First-principles data

compound & system & method & remark & closest-approach distance at 300 eV [Å] & closest-approach distance at 1000 eV [Å] & closest-approach distance at 3000 eV [Å] \\
\hline
an isolated pair of neutral Al and V atoms & lowest electronic state found, head-on collision, by centre-of-mass energy & scalar-relativistic r2SCAN & not checked against measurements & 0.653 & 0.4301 & 0.2787 \\